DFT results

1. hexagonal La₂O₃ (P3̄m1, #164), F(O)–Hf(La) center, charge -1, spin 1/2, on the O site with 6 La at a mean 2.73 Å, about C1 symmetry, nucleus: La with 7 O at 2.32 to 2.79 Å, 6.68 Å from the atom with the most spin: PBEsol on HSE06 geometries (remark: the cell is far too small for this state; the isotropic part lacks core polarization) A_iso(¹³⁹La) 23.8 MHz, anisotropic ¹³⁹La hyperfine coupling constant b (A∥ = a + 2b) -0.37 MHz
2. hafnon (HfSiO₄), La(Hf)–Ti(Hf) center, charge +1, spin 1, about C1 symmetry, nucleus: La with 8 O at 2.31 to 2.46 Å, part of the defect, 4.83 Å from the atom with the most spin: PBEsol on HSE06 geometries (remark: the isotropic part lacks core polarization) A_iso(¹³⁹La) 6.54 MHz, anisotropic ¹³⁹La hyperfine coupling constant b (A∥ = a + 2b) -6.87 MHz
3. monoclinic ZrO₂, Cl(O)–La(Zr) center, charge -1, spin 1/2, on the O site with 3 Zr at a mean 2.09 Å, about C1 symmetry, nucleus: La with 6 O at 2.24 to 2.47 Å and 1 Cl at 2.78 Å, part of the defect, 3.66 Å from the atom with the most spin: r2SCAN on HSE06 geometries (remark: hardly checked against measurements for such a metal; the isotropic part lacks core polarization) A_iso(¹³⁹La) -2.28 MHz, anisotropic ¹³⁹La hyperfine coupling constant b (A∥ = a + 2b) 0.74 MHz
4. monoclinic HfO2 (P21/c), La on Hf's site next to Sn on Hf's site, charge 0, spin 1/2, about C1 symmetry, nucleus: La with 7 O at 2.23 to 2.48 Å, part of the defect, 4.45 Å from the atom with the most spin: PBEsol on HSE06 geometries (remark: the isotropic part lacks core polarization) A_iso(¹³⁹La) 79.9 MHz, anisotropic ¹³⁹La hyperfine coupling constant b (A∥ = a + 2b) 30.6 MHz